Within PBEsol, Al3P2N (Cmc2_1, orthorhombic) is found to have a mean electron mass of 0.35 m_e.